Calculated properties

vacant O site with 2 N occupying 2 adjacent O sites, near the amorphous Al$_2$O$_3$/amorphous InGaZnO$_4$ interface, d$_{int}$ = 2.4 Å (in a-InGaZnO$_4$, from interface #1)
functional: HSE06
remark: one site in one model; involves a charge at which two N have bonded as N2 or its anion; the defect moves or rebonds away from this site
M$_{tot}$ (spin) for charge state +5: 1 μB
largest atomic Hirshfeld spin population, on N, charge state +5: 0.48 μB

am-SiO$_2$ with a surface OH concentration of 4.1 per nm², Cl atom (in Cl3Mo; bonded to Mo; accepting an H bond from O; one of 3 alike) of the adsorbed product of the step O-H* + O-MoCl4* → (O)2MoCl3* + HCl (earlier: MoCl5 binds at O-H and loses Cl as HCl), adsorbed at a surface density of 0.69 × 10¹⁴ per cm²
functional: r²SCAN on r²SCAN+rVV10 geometries
remark: one small patch, and a learned potential made the glass; the surface is metastable, as it has a lower form; the product may have lower forms
Bader atomic charge q(Cl) in the electronic ground state: -0.52 e
atoms-in-molecules (AIM) charge on Cl with the core vacancy present and its charge counted: 0.08 e
gain in QTAIM electron population of the adsorbate due to the core hole (exaggerates the charge transfer): 0.19
highest minus lowest initial-state Cl 2p3/2 core-level shift (CLS) among like atoms: 0.38 eV

wurtzite GaN [P63mc], Ag on Ga's site, charge 0, spin 1, about Cs symmetry, nucleus: N with 3 Ga at 1.89 to 1.92 Å and 1 Ag at 2.13 Å, 3.49 Å from the atom with the most spin, mean of 2 alike
functional: r²SCAN on HSE06 geometries
remark: in a test radical the isotropic part was over 25% off the all-electron value
isotropic part of the nitrogen-14 hyperfine tensor: 6.81 MHz
nitrogen-14 anisotropic hyperfine parameter (A∥ − a)/2: 3.81 MHz

Ru [Fm$\bar{3}$m], tensile axis ∥ [221], all other σ$_{ij}$ = 0
functional: RPBE
remark: not checked against measurements; in r2SCAN an instability sets in before the peak
engineering tensile strain at peak stress: 15 %

amorphous indium gallium zinc oxide with an atomic ratio of In:Ga:Zn = 5:1:6, 10 O atoms (those within 4 Å of the defect) at an O vacancy (charge 0; the missing O was bonded to 1 In and 2 Zn; nearest metals In at 1.3 Å, Zn at 1.7 Å, Zn at 2.7 Å, Zn at 2.8 Å and Zn at 3.2 Å)
functional: r2SCAN
remark: not checked against measurements; a learned potential made the glass; includes a lasting rearrangement of the glass
average defect-induced change in the initial-state O 1s binding energy of the same atoms: 0.03 eV

bare Si(111), with adatoms and rest atoms (2×2), C atom (bonded to 3 H and O) of intact adsorbed MeOH, coverage 0.65 per nm²
functional: PBEsol ΔSCF on r²SCAN+rVV10 geometries
remark: not checked against measurements; the real surface's full reconstruction is left out; less sure, as electrons probably drifted into a level that the hole pulls down
C 1s core-level shift (CLS) with respect to carbon bonded to 3 H and one O in the free methanol molecule: -0.10 eV

Ti$_3$SiC$_2$ [P6$_3$/mmc], interstitial Mo (Mo$_{\mathrm{i}}$) diffusion
functional: PBEsol on r²SCAN geometries
remark: not checked against measurements
migration barrier within the (001) plane: 0.61 eV
solution energy at the highest saddle point, relative to bulk Mo: 2.88 eV

TiN(111) with a complete O monolayer at the would-be N positions and 1/3 ML of H bound to O, F atom (in HF, which has no bond to the surface; bonded to H; donating an H bond to O) of reacted hexafluorobutadiene (split into C4HF5 (with H from the slab, with no bond to the surface) and HF (with H from the slab, with no bond to the surface)), adsorbed at a surface density of 1.08 × 10¹⁴ per cm²
functional: PBEsol ΔSCF on r²SCAN+rVV10 geometries
remark: not checked against measurements; an idealized termination; other products may be lower
ΔE$_B$(F 1s) + Φ(adsorbate-free surface), relative to gaseous C$_4$F$_6$ F bonded to C at 1.35 Å: -4.89 eV

O_i point defect near the interface of a-HfO$_2$ on a-Al$_2$O$_3$, 0.9 Å into the amorphous HfO2 from interface 1, bonded to 1 Hf + 1 O at charge +2, bonded to 2 Al + 1 Hf at charge -2
functional: HSE06
remark: one site in one model; includes a wider rearrangement of the stack; not converged with the cell's size; this method missed its lab check
+1/0 CTL referenced to the VBM of amorphous Al$_2$O$_3$: 1.80 eV
trap depth below the conduction band of amorphous Al$_2$O$_3$, +1/0 transition: 3.64 eV

vitreous Ta$_2$O$_5$, reaction Ta-O + CH3OH → Ta-OCH3 + H-O of one molecule with one Ta-O bond, attack on Ta bonded to 6 O, cleaving one typical 2.11 Å bond to O that links 3 Ta, at 104° and 127° to that bond
functional: rev-vdW-DF2 on r²SCAN+rVV10 geometries
remark: not checked against measurements; a learned potential made the glass; other bonds change too; the search is unsure in glasses with a metal; includes a lasting rearrangement of the glass
ΔE(free molecule + empty glass → pre-reaction complex): 1.53 eV

amorphous indium gallium zinc oxide with an atomic ratio of In:Ga:Zn = 2:1:3, Zn atom (bonded to 4 O at 1.94 to 2.09 Å), undefected host, quenched structure no. 6
functional: HSE06 on r²SCAN geometries
remark: such values missed their lab check; a learned potential made the glass
⁶⁷Zn quadrupole coupling constant (C_Q): -12.9 MHz

amorphous gallium zinc oxide with an atomic Ga:Zn ratio of 1:1, Ga atom (neighbours O at 1.84, 1.84, 1.85 and 1.85 Å; nearest metal Zn at 2.89 Å; 4.41 Å from the defect) at an O vacancy holding one H (charge 0; as H on metal; the missing O was bonded to 1 Ga and 3 Zn; nearest metals Zn at 1.7 Å, Zn at 2.0 Å, Ga at 2.2 Å, Zn at 2.7 Å and Zn at 3.0 Å)
functional: LAK on r²SCAN geometries
remark: a learned potential made the glass; it may ionize in a larger cell; this form is never the stable one in HSE06
spin-up minus spin-down s-electron count in the atomic PAW sphere: 0.003 electrons
p-projected spin density integrated over the atomic PAW sphere: 0.002 electrons
d spin density integrated over the atom's PAW sphere: 0.001 electrons

a free-standing (111) film of 6 cation layers cut from monoclinic (P21/c) HfO2, bare, doped with 2 Y for Hf and 1 O vacancy per 49 Å² cell, dopants in the second cation layer
functional: r²SCAN+rVV10
remark: not checked against measurements; the k-mesh can miss a band edge
vacuum level on the side nearer the dopants minus the valence band edge energy: 6.34 eV
ionization energy I of the face farther from the dopants: 7.18 eV
electron affinity χ on the dopant side: 2.56 eV
χ (surface far from the dopants): 3.39 eV
calculated band gap E$_g$ (counting any surface states): 3.8 eV

fluorinated ($\bar{1}$11)-oriented slab of monoclinic HfO$_2$ with 18.3 × 10¹⁴ fluorine atoms per cm², reaction Hf(CH3COO)4* → Hf vacancy + Hf(CH3COO)4(g) at a top Hf atom (originally bonded to 6 F; already out on the surface, 6.3 Å from its lattice site), surface: rebuilt, cell area: 1.31 nm²
functional: ωB97M-V//r²SCAN+rVV10
remark: not checked against measurements; crowded by its periodic images; includes a rearrangement of the surface; the surface has many rebuilt forms, and lower ones may exist; the surface is metastable, as it has a lower form
desorption energy of the volatile etch product: 4.70 eV

InAlP$_2$ [P$\bar{4}$m2], Pb incorporated on the In sublattice, using elemental reference phases for the atomic chemical potentials
functional: HSE06
remark: not checked against measurements
formation energy with the Fermi level at midgap: 1.58 eV
defect charge state q (E$_F$ at midgap): 1 e
energy of formation for net charge +1 with the electron chemical potential at the VBM: 0.45 eV
energy of formation for net charge 0 with the electron chemical potential at the VBM: 1.95 eV
energy of formation for net charge -1 with the electron chemical potential at the VBM: 3.80 eV

surface-fluorinated bixbyite In$_2$O$_3$(111) (F coverage: 3.4 atoms/nm²), ligand transfer F* + SiBr4 → Br* + SiFBr3, which hands Br to a top In atom (originally bonded to 3 O and 3 F), surface unit cell of 1.78 nm²
functional: transition-state theory on r²SCAN+rVV10
remark: this method missed its lab check on barriers; a higher saddle may lie on the way; a lower path may exist; the barrier may be largely the molecule's release from another site
log10 of the rate in s⁻¹ at which a free site reacts over the barrier with the gas at 1 Torr, 150 °C: -2.2
log10 of the rate in s⁻¹ at which a free site reacts over the barrier with the gas at 1 Torr, 250 °C: -1.6
log10 of the rate in s⁻¹ at which a free site reacts over the barrier with the gas at 1 Torr, 350 °C: -1.3

an O vacancy near the interface of SiO2 on Si0.5Ge0.5(001) strained to Si, 5.7 Å into the amorphous SiO2 from interface 1, total charge 0, reaction: Si-Si + H2 → Si-H + H-Si
functional: HSE06
remark: one path at one site in one model; not checked against measurements
reverse barrier: 3.53 eV

amorphous In-Zn oxide (In:Zn = 1:2), Zn atom (neighbours O at 1.93, 1.95 and 1.98 Å; H at 1.87 Å; nearest metal Zn at 2.91 Å; 1.87 Å from the defect) at interstitial H (charge -1; as H on metal; nearest metals Zn at 1.9 Å, In at 1.9 Å, Zn at 1.9 Å, Zn at 3.2 Å and Zn at 3.2 Å)
functional: r2SCAN
remark: such values missed their lab check; a learned potential made the glass; usually not the lowest form at this charge; includes a lasting rearrangement of the glass
⁶⁷Zn quadrupole coupling constant (C_Q): 25.2 MHz
η (EFG): 0.36

amorphous indium zinc oxide with an atomic In:Zn ratio of 1:5, O atom (of a hydroxyl; neighbours Zn at 1.94 Å (which has 4 O), Zn at 2.03 Å (4 O), Zn at 2.26 Å (4 O); H at 0.983 Å; 0.98 Å from the defect) at interstitial H (charge +1; as a hydroxyl; nearest metals Zn at 2.2 Å, Zn at 2.4 Å, Zn at 2.4 Å, Zn at 2.7 Å and In at 2.7 Å)
functional: r²SCAN ΔSCF
remark: a learned potential made the glass; includes a lasting rearrangement of the glass; without the cell's charged background, about 0.2 eV higher per unit of positive charge
O 1s binding energy relative to the average for oxygen in the defect-free film: 1.53 eV

amorphous indium gallium zinc oxide with an atomic ratio of In:Ga:Zn = 1:4:1, O atom (bonded to 3 Ga; 3.91 Å from the defect) at interstitial H (charge +1; as a hydroxyl; nearest metals Ga at 2.4 Å, Ga at 2.4 Å, Zn at 2.4 Å, Ga at 2.8 Å and Zn at 3.1 Å)
functional: r2SCAN
remark: not checked against measurements; a learned potential made the glass; without the cell's charged background, about 0.2 eV higher per unit of positive charge; with the core hole its sign may differ
initial-state ΔBE(O 1s) vs. the O mean in the defect-free film: 0.16 eV
initial-state oxygen 1s core-electron binding energy minus that of the same atom without the defect: 0.19 eV

the reaction Al(CH3CH(CH2)CH3)2* → Al(CH3CH(CH2)CH3)* + CH3CH(CH2)CH3* on Al/Cu-terminated η2-CuAl(001) (axes b < c < a)
functional: rev-vdW-DF2
remark: this method missed its lab check
activation energy from the adsorbed reactant: 0.27 eV

RhAl [Pm$\bar{3}$m], bound P–vacancy pair, with the vacancy on the Al site,
functional: r²SCAN+rVV10 on rescaled r²SCAN geometries
remark: not checked against measurements; the small cell strains the interstitial, raising its energy
common logarithm of the vacancy content per matrix atom that puts half of the P in P–vacancy complexes at 100 °C: -72.6
common logarithm of the vacancy content per matrix atom that puts half of the P in P–vacancy complexes at 400 °C: -40.3
common logarithm of the vacancy content per matrix atom that puts half of the P in P–vacancy complexes at 800 °C: -25.3

amorphous Ga-Zn oxide (Ga:Zn = 5:1), O atom (bonded to 3 Ga at 1.83 to 1.95 Å) (the 3rd highest in coupling of 3 such), defect-free, quenched sample 4
functional: r2SCAN
remark: such values missed their lab check; a learned potential made the glass
¹⁷O C_Q: 3.99 MHz
η (EFG): 0.88

C on N's site with added H near the interface of Al2O3 on GaN(0001), 4.1 Å inside GaN from interface 1, Al$_2$O$_3$/GaN on the (0001) Ga face
functional: HISS
remark: one site in one model; the same calculation in HSE06 missed its lab check
ε(+1/0) − E$_{VBM}$, GaN: 0.24 eV